Task: estimate the PBEsol on HSE06 geometries result for tungsten substituting for hafnium paired with strontium substituting for hafnium (W<sub>Hf</sub>–Sr<sub>Hf</sub>) in ordered Hf<sub>0.5</sub>Zr<sub>0.5</sub>O<sub>2</sub> [Pc, No. 7] (polar orthorhombic phase, Hf and Zr in alternate (001) planes, charge -2, spin 1, about C1 symmetry, nucleus: W with 7 O at 2.00 to 2.20 Å, part of the defect and with the most spin) (remark: transition-metal guests' couplings missed their lab check; much of the isotropic part may be the PAW potential's error; the PAW potential made test molecules' isotropic parts too large; the orbital term is left out, and may be large; the isotropic part lacks core polarization).
Answer: tungsten-183 isotropic HFCC -112 MHz

Q: What does RPBE give for NiAl3 [Pnma] (cementite-type structure, axes c < a < b, in tension along [100], other stresses relaxed) (remark: not checked against measurements)?
A: The engineering strain corresponding to the ideal tensile strength is 11.4 %.

Q: What does DD-PBE0 on HSE06 geometries give for an oxygen vacancy paired with aluminum substituting for silicon (V<sub>O</sub>–Al<sub>Si</sub>) in zircon-type ZrSiO<sub>4</sub> (charge +2, spin 1/2, about C1 symmetry, nucleus: O with 2 Zr at 2.18 to 2.24 Å and 1 O at 2.45 Å, with the most spin)?
A: The isotropic hyperfine interaction with the oxygen-17 nucleus is -41.7 MHz, the ¹⁷O dipolar hyperfine coupling T (A∥ = a<sub>iso</sub> + 2T) is -133 MHz, the eQV_zz/h at the ¹⁷O nucleus is -16.1 MHz and the atomic spin population (Voronoi partitioning) is 0.936 electrons.

Q: What does r2SCAN give for vacancy-mediated migration of silver in orthorhombic titanium disilicide [Cmcm, No. 63] (substituting for Ti, with an Ti vacancy partner, cell setting a < c < b)?
A: The Bader charge on Ag in the most stable configuration is -0.29 e, the local magnetic moment on Ag in the most stable configuration is 0 μB, the defect-induced volume change upon relaxation, lowest-energy state is 2.5 Å^3, the d<sub>min</sub>(Ag-Si) in the lowest-energy configuration is 2.46 Å and the d<sub>min</sub>(Ag-Ti) in the lowest-energy configuration is 3.00 Å.

Q: What does HSE06 on r2SCAN geometries give for the Se recoil in tungsten diselenide (2H polytype (3 W neighbours), 150-atom box at 0 K on the r2SCAN+rVV10 lattice, knock-on velocity parallel to [-0.18 -0.82 1 0.12], 50° from head-on at a bonded neighbour, clearing the W atom 4.1 Å ahead by 0.8 Å, single 51.4 eV knock-on run) (remark: not checked against measurements)?
A: The maximum potential energy along the trajectory relative to the perfect crystal is 39.27 eV.

Q: What does harmonic transition-state theory on rev-vdW-DF2 give for the reaction AlH(CH3)2* → AlH(CH3)* + CH3* on Al-terminated RuAl(100) precovered with 3.1 (Cp) per nm² (supercell area of 1.61 nm²) (remark: this method missed its lab check on clean surfaces' barriers; any barrier to entering the layer is left out; no saddle, and the path may rise further)?
A: The log10(reaction probability per collision from the gas) at 300 °C, site blocking by the layer ignored is -4.3.

Q: What does r2SCAN+rVV10 give for SiMe3(NHSiMe3) adsorbed on bare wurtzite ZnO(10-10) (undissociated, 0.54 molecules/nm²) (remark: at best metastable, as a reacted form is lower in r2SCAN+rVV10)?
A: The Bader charge on the adsorbate (net, positive for electron loss) is 0.16 e and the adsorption-induced change in vacuum level, ΔE<sub>vac</sub> is -0.84 eV.

Q: What does LAK on r2SCAN geometries give for an In atom (with a share of the trapped electrons; neighbours O at 2.07, 2.07, 2.23 and 2.47 Å; nearest metal In at 2.84 Å; 1.63 Å from the defect) at an O vacancy with one H 2.1 Å away (charge -1; as H on metal; the missing O was bonded to 3 In; the metals nearest to the vacant site are In at 1.6 Å, In at 1.8 Å, In at 2.1 Å, In at 3.6 Å and In at 3.8 Å) in am-In<sub>2</sub>O<sub>3</sub> (remark: such values missed their lab check, which had only other elements; a learned potential made the glass; it may ionize in a larger cell; metals trap two of the electrons, and in HSE06 such forms are almost never as stable as charge +1)?
A: The C_Q (e²qQ/h) of ¹¹⁵In is 257 MHz and the electric-field-gradient (EFG) asymmetry η is 0.47.

Task: estimate the harmonic transition-state theory on rev-vdW-DF2 result for the reaction MoH2Cp2* → MoH2(Cp)* + (Cp)* on Mo/Si-terminated tetragonal MoSi2(110) (remark: this method missed its lab check on barriers).
Answer: log10 of the forward rate coefficient in s⁻¹ at 200 °C 9.3, log10 of the forward rate coefficient in s⁻¹ at 300 °C 10.0, log10 of the forward rate coefficient in s⁻¹ at 400 °C 10.4, lg(k<sub>rev</sub>/s⁻¹) at 300 °C, site-normalised, unit coverages 9.0 and log10 of the reactive sticking coefficient at 300 °C 0.0

Task: estimate the r2SCAN+rVV10 result for the reaction P-O + HBr → P-Br + H-O of one molecule with one P-O bond in phosphosilicate glass (P/Si molar ratio 0.125, simulated as Si<sub>32</sub>P<sub>4</sub>O<sub>74</sub>) (d(P–O) = 1.58 Å, site selected for a low-lying TS and product, P attacked (4 O neighbours), O leaving (1 P + 1 Si, at 143° to the bond)) (remark: not checked against measurements; the glass is a bond-switching model).
Answer: pre-reaction complex (PRC) formation energy from the free gas molecule and the empty glass host 0.09 eV

Task: estimate the r2SCAN result for Cl diffusion along the coincidence interface of Cu(111) with bcc Ta(110) (matched at 14:10 surface cells, rotated by 10.2°, Ta strained by 3.1% and -2.7%) (remark: this method missed its lab check; an idealized interface).
Answer: segregation energy relative to the most stable site in bulk Cu (negative = favourable) -1.43 eV

Task: estimate the optB88-vdW//rev-vdW-DF2 result for H2O adsorbed on Rh(211) precovered with 1.7 acac per nm² (1.78 nm² cell, acac: acetylacetonate) (remark: the same calculation in rev-vdW-DF2 missed its lab check on clean surfaces).
Answer: adsorption energy ΔE<sub>ads</sub> (exothermic negative) -0.89 eV

Q: What does r2SCAN ΔSCF give for an In atom (with a share of the trapped electrons; neighbours O at 2.10, 2.29 and 2.31 Å; nearest metal In at 3.26 Å; 1.68 Å from the defect) at an O vacancy with one H 3.2 Å away (charge -1; as H on metal; the missing O was bonded to 1 In, 1 Ga and 1 Zn; the metals nearest to the vacant site are In at 1.7 Å, In at 2.0 Å, In at 2.3 Å, Zn at 2.3 Å and Zn at 3.7 Å) in amorphous In-Ga-Zn oxide (In:Ga:Zn = 5:1:6) (remark: not checked against measurements; a learned potential made the glass; the structure isn't a minimum in HSE06; metals trap two of the electrons, and in HSE06 such forms are almost never as stable as charge +1; without the cell's charged background, about 0.2 eV higher per unit of positive charge)?
A: The ΔE<sub>B</sub>(In 3d) with respect to the pristine-film In average is -0.31 eV.

Q: What does r2SCAN+rVV10 give for the band of the bend of OH bonded to Si (mixed with the Si-O stretch of OH bonded to Si; motion of the slab's own bonds; the lower in wavenumber of 2 such; 3 modes per cell) at the reacting site after the step B-O-H* + HfCl4 → B-O-HfCl3* + HCl (earlier: BCl3 binds at O-H and loses Cl as HCl, then H2O replaces the grafted group's Cl with OH, releasing HCl (twice)) on α-cristobalite SiO2(101) with 4.9 single silanols per nm² (1.6 nm² cell) (remark: not checked against measurements; the product may have lower forms)?
A: The absolute IR intensity A per cell (E-field perpendicular to the surface) is 230 km/mol.

Task: estimate the one-shot HSE06 on r2SCAN+rVV10 orbitals and geometries result for a free-standing (-111) slab of monoclinic (P21/c) HfO<sub>2</sub> with 6 cation layers (2 H<sub>2</sub>O adsorbed per face, 2 La for Hf and 1 O vacancy per 44 Å² cell, dopants in the outermost cation layer) (remark: not checked against measurements; includes a lasting rearrangement of the host; sensitive to the arrangement of H; the k-mesh can miss a band edge).
Answer: ionisation energy I for the face near the dopant sites 6.99 eV, ionization energy at the surface far from the dopants 7.29 eV, dopant-side electron affinity 1.16 eV, E<sub>vac</sub> − E<sub>CBM</sub> at the far surface 1.45 eV and calculated E<sub>gap</sub> (counting any surface states) 5.84 eV

Q: What does r2SCAN+rVV10 give for the etch step (*Si)(*SiH)2SiH + Cl2(g) → (*Si)(*SiH)SiHCl + *SiHCl (Cl2 breaking the Si-Si chain bond) on Si(110) with a monolayer of H (one on each outermost Si atom) (cell area 1.25 nm²) (remark: not checked against measurements)?
A: The reaction energy from separated reactants to product is -2.14 eV and the E(product) − E(separated reactants) at the best site found is -2.59 eV.

Task: estimate the r2SCAN ΔSCF on r2SCAN+rVV10 geometries result for a C atom (in C4H12N2Si; bonded to 3 H and N; one of 4 alike) of the adsorbed product of the step N-SiH(NMe2)2* + H → N-Si(NMe2)2* + H2 (earlier: SiH(NMe2)3 binds at N-H and loses NMe2 as HNMe2) on (0001) face of beta-Si<sub>3</sub>N<sub>4</sub> bearing 6.0 NH<sub>2</sub> and 6.0 NH species per square nanometre (surface coverage 0.67 nm⁻²) (remark: not checked against measurements; the product may have lower forms).
Answer: C 1s XPS chemical shift vs. gas-phase SiH[N(CH3)2]3 (C bonded to 3 H and N) -1.15 eV, initial-state contribution to the C 1s core-level shift relative to C bonded to 3 H and N in gas-phase SiH(NMe2)3 -0.14 eV and core-hole screening contribution to the carbon 1s shift relative to C bonded to 3 H and N in gaseous SiH(NMe2)3 -1.01 eV

Task: estimate the transition-state theory on RPBE with PBEsol's prefactor result for an isolated Ni adatom at the B-type step (triangular microfacet) on Hf(0001) (remark: the same calculation in r2SCAN+rVV10 missed its lab check on barriers; the program warned about an electronic state).
Answer: edge-diffusion jump rate per path along the base of the step at 25 °C 1.4e+10 s⁻¹ and edge-diffusion jump rate per path along the base of the step at 100 °C 3.7e+10 s⁻¹

Task: estimate the LAK on r2SCAN geometries result for an O atom (bonded to 2 In and 2 Zn; 3.33 Å from the defect) at interstitial H (charge -1; as H on metal; nearest metals In at 1.9 Å, In at 2.0 Å, Zn at 2.5 Å, Zn at 2.8 Å and In at 3.0 Å) in non-crystalline In-Zn oxide of metal composition In:Zn = 2:1 (remark: such values missed their lab check; a learned potential made the glass; usually not the lowest form at this charge).
Answer: ¹⁷O quadrupole coupling C_Q (eQV_zz/h) 2.51 MHz

Task: estimate the harmonic transition-state theory on r2SCAN+rVV10//rev-vdW-DF2 result for the reaction Co(tmeda)Cl2* → CoCl2* + tmeda* on Co/Si-terminated CoSi(100) precovered with 20.5 Co per nm² (1.56 nm² cell, tmeda: tetramethylethylenediamine) (remark: the same calculation in rev-vdW-DF2 missed its lab check on clean surfaces' barriers; the energy of spin polarization is rev-vdW-DF2's; an adsorbed state may be short-lived; it may split as it lands; only an estimate, as no saddle converged; the slab's lower magnetic state isn't used; may be too fast, as any rise to the separated fragments isn't counted; may be off by tenths of an eV, from the treatment of spin).
Answer: log10 of the forward rate coefficient in s⁻¹ at 200 °C 11.2, log10 of the forward rate coefficient in s⁻¹ at 300 °C 11.7 and log10 of the forward rate coefficient in s⁻¹ at 400 °C 12.1

Q: What does HSE06 give for palladium substituting for lead (Pd<sub>Pb</sub>) in galena (lead(II) sulfide) (remark: a further charge may be stable; this method missed its lab check)?
A: The most positive stable charge is 0.00 e and the lowest thermodynamically stable charge state is -2 e.

Task: estimate the PW6B95-D3(BJ)//ωB97X-D3(BJ) result for gaseous Ni(SiCl3)Cl.
Answer: triplet energy relative to the singlet state 19.5 kJ/mol

Task: estimate the r2SCAN+rVV10//rev-vdW-DF2 result for CH<sub>2</sub> on the Si-terminated (112) surface of tetragonal WSi<sub>2</sub> bearing 4.8 CH<sub>3</sub> species per nm² (supercell area of 1.24 nm²) (remark: the same calculation in rev-vdW-DF2 missed its lab check on clean surfaces).
Answer: formation energy (reference species: CH<sub>4</sub>(g), H<sub>2</sub>(g)) 0.93 eV

Q: What does r2SCAN+rVV10 give for the etch reaction AlF3(s) + Hdmae(g) → AlF2(dmae)(g) + HF(g) (dmae = 2-dimethylaminoethoxide) of bulk AlF<sub>3</sub> crystal [R-3c]?
A: The net reaction energy per atom removed is 2.52 eV.

Q: What does PBEsol ΔSCF on HSE06 geometries give for an O atom (bonded to 2 Al at 1.82 to 1.86 Å and 1 Ga at 2.06 Å; 2.8 Å from the defect's centre; 0.8 Å into the amorphous Al2O3 from the interface at the Ga face (0001) of Al0.25Ga0.75N) at an N vacancy with added F (charge 0; 0.6 Å into the Al0.25Ga0.75N from the interface at the Ga face (0001) of Al0.25Ga0.75N) in a stack of Al2O3 on Al0.25Ga0.75N(0001) (remark: atoms' shifts narrowly missed their lab check; one small model of the interface; the glass has partly ordered)?
A: The O 1s BE shift (reference: mean peak position inside the amorphous Al<sub>2</sub>O<sub>3</sub>, defect absent) is -0.26 eV, the initial-state component of the O 1s binding-energy shift, referenced to the average peak position inside the pristine a-Al<sub>2</sub>O<sub>3</sub> is 0.39 eV and the O 1s binding energy shift arising from final-state effects, relative to the average line inside the amorphous Al<sub>2</sub>O<sub>3</sub> in the absence of the defect is -0.65 eV.

Task: estimate the r2SCAN+rVV10 result for 2-atom palladium cluster on the (0001) surface of titanium (most stable configuration found, no reaction with the surface) (remark: this method missed its lab check; the slab's magnetism may be an artefact).
Answer: E<sub>b</sub> = [n E<sub>adatom</sub>/slab − E<sub>cluster</sub>/slab − (n − 1) E<sub>slab</sub>]/n 0.12 eV, ΔE for detaching one adatom to infinite separation on the surface 0.24 eV and binding energy per atom relative to free atoms (positive = bound) 5.11 eV

Q: What does rev-vdW-DF2 give for an ordered monolayer of the phosphonic acid C10H6F17O3P (R-PO(OH)2 → RPO3H* + H*, R = 1H,1H,2H,2H-perfluorodecyl, H* on a surface anion) on pristine m-ZrO<sub>2</sub>(001) (1.86 molecules/nm², 1 per cell) (remark: not checked against measurements; the surface may rebuild to a lower form; protons moved, so the layer isn't quite the equation's product; includes a rearrangement of the surface; the reference surface relaxed to a lower form)?
A: The reaction energy per molecule relative to the uncoated surface and gas-phase molecules (negative = favorable) is -4.60 eV and the area-normalised energy of reaction between the uncoated substrate and the vapour (negative when exothermic) is -8.6 eV/nm².

Task: estimate the LDA result for (Ta, Li) co-doped anatase TiO<sub>2</sub> (3 Ta_Ti + 1 Li_Ti in 16 f.u.) (most stable configuration found, fully relaxed cell, orthorhombic Pmm2, parent anatase axes with a ≤ b) (remark: the same calculation in r2SCAN+rVV10 missed its lab check).
Answer: soft-mode wavenumber along a 52 cm-1, ω<sub>soft</sub> (E ∥ b) 131 cm-1, frequency of the soft mode polarized along c 274 cm-1, soft-mode fraction of the ionic dielectric tensor component ε<sub>ion</sub>,aa 0.16, Δε<sub>soft</sub>/ε<sub>ion</sub> along b 0.27 and proportion of the ionic dielectric response along c arising from the soft phonon 0.13

Q: What does harmonic transition-state theory on rev-vdW-DF2 give for dissociation of adsorbed CNH<sub>2</sub> into CNH* and H* on Al-terminated Ni<sub>2</sub>Al<sub>3</sub>(10-11) (remark: this method missed its lab check on barriers)?
A: The log10 of the forward rate coefficient in s⁻¹ at 200 °C is -2.3, the log10 of the forward rate coefficient in s⁻¹ at 300 °C is 0.5, the log10 of the forward rate coefficient in s⁻¹ at 400 °C is 2.4 and the lg(k<sub>rev</sub>/s⁻¹) at 300 °C, site-normalised, unit coverages is -1.1.

Task: estimate the PBEsol on r2SCAN+rVV10 geometries result for an MFM capacitor at V = 0 (film: Pca21 Hf<sub>0.5</sub>Zr<sub>0.5</sub>O<sub>2</sub> (001), both electrodes: TaC (111) with Ta termination) (8 cation planes thick, ordered alloy, rock-salt TaC strained to fit the film, abrupt single-domain model, polarization counted from cubic fluorite, polarized from bottom to top, with one O moved from the film's outermost layer into the electrode at the bottom interface, one per 79 Å², neutral cell) (remark: the same calculation in r2SCAN+rVV10 missed its lab check).
Answer: O transfer energy from the film into the electrode 6.99 eV

Task: estimate the r2SCAN result for a Ga atom (bonded to 5 O; 3.68 Å from the defect) at interstitial H (charge -1; as H on metal; nearest metals Ga at 1.6 Å, Ga at 2.1 Å, Ga at 2.5 Å, Ga at 3.0 Å and Ga at 3.7 Å) in amorphous Ga-Zn oxide (Ga:Zn = 5:1) (remark: not checked against measurements; a learned potential made the glass; usually not the lowest form at this charge; includes a lasting rearrangement of the glass; without the cell's charged background, about 0.2 eV higher per unit of positive charge; with the core hole its sign may differ).
Answer: initial-state Ga 1s core-level binding energy shift relative to the Ga average in the defect-free film -0.10 eV and initial-state contribution to the Ga 1s binding energy shift, referenced to the same atom with no defect present -0.14 eV

Task: estimate the LDA result for anatase TiO2 with 3 Sb for Ti and 1 Li for Ti in 16 formula units (lowest arrangement found, stress-free, space group C2, the ideal anatase cell's axes a ≤ b) (remark: not checked against measurements).
Answer: a-axis length 3.779 Å, b-axis length 3.779 Å, c 9.592 Å and unit-cell volume per formula unit (V/Z) 34.25 Å^3